DFT results

When a (0001)-oriented surface of Co (P6/mmm, hexagonal) (10.4 Å thick film) is calculated with WC, the density of states within about 0.2 eV of the Fermi level is 0.865 states/eV per atom, the spin polarisation near the Fermi level is -56.80 % and the largest spin moment on one atom is 1.976 μB.
We ran optB88-vdW on Zr6CuTe2 (zirconium copper telluride) (P-62m, hexagonal) (remark: doubtful: it includes the strain energy of another functional's geometry) and found that its formation energy is -0.46 eV/atom.